DFT results

In the lab, ZrO2 (tetragonal, P42/nmc) shows a smallest direct gap of 5.87 eV (film, nanostructure, 5 nm layers in Al2O3 nanolaminate, Al2O3 absorption subtracted, optical transmission and reflection). When tetragonal ZrO₂ is calculated with DFT (LDA), the calculated smallest direct gap is 4.057 eV.